First-principles data

At the PBEsol ΔSCF on r²SCAN+rVV10 geometries level, a C atom (bonded to O and Mo; one of 4 alike) of intact adsorbed Mo(CO)6 on bare (010) surface of NiSi (space group Pnma, b < a and b < c) (coverage 0.89 per nm²) (remark: its lab check passed, but had no case like this; the thin slab distorts; the surface is metastable, as it has a lower form; at best metastable, as a reacted form is lower; a bond of the surface opens) shows a C 1s BE (vs. E_F, one-point calibration to experiment) of 286.18 eV.

At the RPBE//rev-vdW-DF2 level, the reaction Ni(EtCp)* → Ni(cyclo[C(CHCH3)CHCHCHCH])* + H* on Ni(111) (remark: this method puts whole depositions too far uphill) shows a reaction energy E_rxn, non-interacting separate adsorbates of 0.92 eV.

According to HISS, Si dangling bond back-bonded to one Ge, one O and one Si near the interface of HfO2/SiO2 on Si0.75Ge0.25(001) pseudomorphically strained to Si (0.6 Å into the Si0.75Ge0.25 from interface 1, the upper (001) face of Si0.75Ge0.25 against SiO2, total charge 0, reaction: Si• + H2S → Si-SH + H) (remark: one path at one site in one model; the released atom ends up bonded, not free; an end point may not be fully relaxed; the path dips below its end; not checked against measurements) has a ΔE = E_final − E_initial of 0.16 eV.

According to r²SCAN+rVV10, the reaction Si-C + HF → Si-F + H-C of one molecule with one Si-C bond in OSG (SiCOH) with a Si-CH2-Si to Si-O-Si ratio of 1:3 (Si32C16O48H32 cell) (at one 1.85 Å bond picked as typical, with the attacked Si bonded to 2 O and 2 C, and the leaving C to 2 H and 2 Si at angles of 105°, 109° and 118° to the bond, with the molecule beside it, before it reacts) (remark: the glass is a bond-switching model) has a separation between the Si under attack and the departing C of 1.85 angstrom, a distance between the attacked Si and the F of the molecule of 3.45 angstrom, a distance between the F of the molecule and the transferred H of 0.96 angstrom and a separation between the departing carbon and the hydrogen being transferred of 4.31 angstrom.

According to DFT-PBEsol, antipolar o-ZrO2 (Pbca) with 3.12% Ba cation substitution compensated by 1.56% vacancies on the O sublattice (clamped to the polar phase's (111) plane at 0% biaxial strain, in its own lowest orientation, one quasi-random Zr31BaO63 cell) (remark: not checked against measurements) has a relative energy with respect to the ferroelectric Pca2_1 film of -10.8 meV per formula unit.

At the CCSD(T)//ωB97X-D3(BJ) level, the gas-phase dissociative ionization e⁻ + SbH2(NHMe) → SbH2⁺ + NHMe + 2 e⁻ (remark: not checked against measurements) shows a thermochemical threshold at 0 K of 10.92 eV.

According to transition-state theory on optB88-vdW//r²SCAN+rVV10, the reaction [C2H3O2]* + HfCpCl3 → Cl* + [C2H3O2]Hf(C5H5)Cl2 (HfCpCl3 = trichloro(cyclopentadienyl)hafnium) at a full inhibitor layer of acetic acid (bound by AcOH + OH* → C2H3O2* + H2O; 3.4 per nm²), less one molecule per cell, on amorphous SiO2 with 4.1 OH per 100 Å² of surface (1.45 nm² cell, gas at 10 Pa) (remark: not checked against measurements; an unconfirmed saddle; one patch of a glass that a learned potential made; the slab has a lower form; with estimated vibrations) has a lg(r_net / s⁻¹) per site, competing pathways excluded, T = 150 °C of -1.2, a lg(r_net / s⁻¹) per site, competing pathways excluded, T = 250 °C of -1.2 and a lg(r_net / s⁻¹) per site, competing pathways excluded, T = 350 °C of -1.1.

According to ωB97M-V//ωB97X-D3(BJ), gaseous CH2=C=O (name: ketene) (remark: not checked against measurements; the ion is at best metastable) has a vertical photodetachment energy of the anion of 0.98 eV.